Calculations on the point defect V_Si[0] in B20 cobalt monosilicide (32-atom cell, Co-rich) with WC (remark: doubtful: it includes the strain energy of another functional's geometry) yield an energy of formation of 1.53 eV.

Calculations on the point defect Mo_Ta[0] in MoTaS2Se2 [P-6m2] (24-atom cell, from the pure elements) with GGA-PBE (remark: doubtful: it includes the strain energy of another functional's geometry) yield an energy of formation of 0.52 eV.

With r²SCAN, we obtain for the point defect H_i[0] in CaCuF4 [I4/mcm] (24-atom cell, from the pure elements) (remark: doubtful: it includes the strain energy of another functional's geometry) an energy of formation of 0.48 eV.

Calculations on the point defect H_i[0] in ordered Si0.5Ge0.5 [Pm] (32-atom cell, Si-rich) with GGA-PBEsol yield an energy of formation of 1.35 eV.

Calculations on a neutral Bi vacancy (site 6 of 6) in Bi6Te5Se [P3m1] (36-atom cell, from the pure elements) with MACE-MPA-0+D3(BJ) (machine-learned potential) yield an energy of formation of 1.29 eV.

Calculations on a neutral Si-on-Ge antisite (site 7 of 7) in Sn4Ge7Si [P3m1] (36-atom cell, from the pure elements) with r²SCAN (remark: doubtful: it includes the strain energy of another functional's geometry) yield an energy of formation of 0.17 eV.

Calculations on the point defect Cu_i[0] in AgReO4 (silver perrhenate) [I4_1/a] (24-atom cell, from the pure elements) with GGA-PBEsol yield an energy of formation of 1.76 eV.

With PET-OMat-S (machine-learned potential), we obtain for the point defect V_Se[0] (next to 2 Mo and 1 Ta) in Ta2WMoSe8 [Pmm2] (24-atom cell, from the pure elements) (remark: doubtful: it includes the strain energy of another functional's geometry) an energy of formation of 2.95 eV.

With PBE+D3(BJ), we obtain for a neutral H interstitial in HfZrSe2Te2 [P3m1] (24-atom cell, from the pure elements) an energy of formation of 0.65 eV.

With GGA-PBE, we obtain for the point defect V_Mg[0] in half-Heusler MgPtSb [F-43m] (24-atom cell, from the pure elements) an energy of formation of 2.16 eV.

With MACE-MPA-0 (machine-learned potential), we obtain for a neutral O interstitial in Ta2O5 [Cmmm] (28-atom cell, Ta-rich) an energy of formation of 5.03 eV.

With GGA-PBEsol, we obtain for a neutral C vacancy (site 1 of 3) in a sheet of PbSi3C3Sn (32-atom cell, from the pure elements) an energy of formation of 2.27 eV.

With revPBE, we obtain for a neutral Sn-on-Ge antisite (site 1 of 2) in HfSnGe2O8 [I-4] (24-atom cell, from the pure elements) an energy of formation of 0.45 eV.

With GGA-PBEsol, we obtain for a neutral Al-on-Cu antisite (next to 4 Al, 3 Cu, 1 Pd and 2 Sn) in PdCu4Al4Sn [Cm] (30-atom cell, from the pure elements) an energy of formation of 0.83 eV.

Calculations on the point defect V_Cu[0] in WMoCuAl5 [P4/mmm] (32-atom cell, from the pure elements) with PET-OMAD-S (machine-learned potential) yield an energy of formation of 1.50 eV.

With r²SCAN, we obtain for the point defect V_Ga[0] (site 2 of 2) in CaGa4O7 [C2/c] (24-atom cell, from the pure elements) an energy of formation of 10.09 eV.

With GGA-PBE, we obtain for a neutral P-on-Al antisite (next to 4 P) in Al4P3As [P-4m2] (under +1.5% of biaxial strain in the (001) plane, 32-atom cell, from the pure elements) (remark: doubtful) an energy of formation of 2.87 eV.

Calculations on the point defect V_S[0] in Sn4SSeTe2 [P2/m] (under -1.5% of biaxial strain in the (001) plane (on the ordered crystal's own axes), 32-atom cell, from the pure elements) with GGA-PBE yield an energy of formation of 1.83 eV.

With revTPSS, we obtain for a neutral Na-on-Pt antisite (6-fold site) in NaPt2Se3 [P63mc] (24-atom cell, from the pure elements) (remark: doubtful: it includes the strain energy of another functional's geometry) an energy of formation of 1.30 eV.

Calculations on the point defect V_N[0] (site 2 of 8) in Zn4Si3GeN8 [P1] (32-atom cell, from the pure elements) with LDA (remark: doubtful: it includes the strain energy of another functional's geometry) yield an energy of formation of 5.01 eV.

With LDA, we obtain for a neutral Pd interstitial in Sr2PdO3 [Immm] (30-atom cell, from the pure elements) (remark: doubtful: it includes the strain energy of another functional's geometry) an energy of formation of 2.72 eV.

Calculations on a neutral O interstitial in PtSeS [P3m1] (36-atom cell, from the pure elements) with MACE-MPA-0 (machine-learned potential) (remark: doubtful: it includes the strain energy of another functional's geometry) yield an energy of formation of 0.24 eV.

With SevenNet-l3i5 (machine-learned potential), we obtain for a neutral O interstitial in Li2TaNbO6 [R3] (40-atom cell, from the pure elements) an energy of formation of 1.92 eV.

With MACE-MPA-0 (machine-learned potential), we obtain for a neutral As-on-Sb antisite in GaAlAsSb [P3m1] (under -2% of biaxial strain in the (0001) plane (on the ordered crystal's own axes), 36-atom cell, from the pure elements) an energy of formation of -0.73 eV.